formula	symmetry	method	theoretical direct gap Eg^dir [eV]	theoretical Eg^SOC [eV]	theoretical minimum direct band gap with spin-orbit coupling [eV]
Cs5HI4	I4	DFT-HSE06	4.24	4.06	4.23
BiSbS3	C2/m, monoclinic	DFT-HSE06	1.43	1.10	1.16